Computed values

Crystal & Symmetry & Functional & Net moment [μB per atom] \\
\hline
CuMgI₃ & No. 166 & r2SCAN+rVV10 & 0.00 \\
Ti₃C₂O₂ & No. 164 & r2SCAN+rVV10 & 0.00 \\
LiMoF₄ & No. 2 & DFT-PBE & 0.00 \\
LiFeF₄ & No. 71 & r2SCAN+U & 0.00 \\
ordered Hf₁.₅Ti₀.₅Ni & No. 227 & DFT (r2SCAN) & 0.00 \\
Pd₇Se₂ & No. 14 & DFT-PBE & 0.00 \\
K₂MoO₄ & No. 12 & DFT-PBE & 0.00 \\
LaNiSb & No. 194 & DFT-PBE & 0.00 \\
AlV(BO₃)₂ & No. 148 & DFT-PBE & 0.20 \\
Li6PN & R-3m & r2SCAN+rVV10 & 0.00 \\
Hf₃O₄NCl & No. 164 & DFT-PBE & 0.00 \\
FeRhSb₄ & No. 10 & DFT (r2SCAN) & 0.00 \\
Lu₂TeO₆ & No. 136 & DFT-PBE & 0.00 \\
TlRe₃Te₄Cl₂ & No. 2 & r2SCAN+rVV10 & 0.00 \\
2H-AuAlO₂ & No. 194 & DFT-PBE & 0.00 \\
Ba₃Y₄O₉ & No. 167 & DFT (r2SCAN) & 0.00 \\
fcc CoH & - & DFT (r2SCAN) & 0.00 \\
NaLa(CO₃)₂ & No. 26 & PBE0 & 0.00 \\
YGeNbO₆ & No. 149 & DFT (r2SCAN) & 0.00 \\
Re5Co3H & P3m1 & DFT (r2SCAN) & 0.00 \\
KAuO₂ & No. 47 & hybrid DFT (HSE06) & 0.00 \\
Mn₃Mo₃O₈ & No. 12 & r2SCAN+U & 0.21 \\
Mg3N2 & R-3c & DFT-PBE & 0.00 \\
GdAl2C2 & P-3m1 & DFT (r2SCAN) & 1.47 \\
ZrTiGa & P63/mmc & DFT (r2SCAN) & 0.00 \\
MgMoO₄ & No. 141 & DFT (r2SCAN) & 0.00 \\
Cs₂GeSe₄ & No. 12 & DFT (r2SCAN) & 0.00 \\
InAlSnCl₆ & No. 1 & DFT (r2SCAN) & 0.00 \\
NaZn₂(BO₃)Cl₂ & No. 155 & r2SCAN+rVV10 & 0.00 \\
Cs₂NaP₇ & No. 1 & HSEsol & 0.00 \\
VCoAl₅ & No. 123 & DFT (r2SCAN) & 0.27 \\
Li₂PdO₂ & No. 139 & DFT (r2SCAN) & 0.19 \\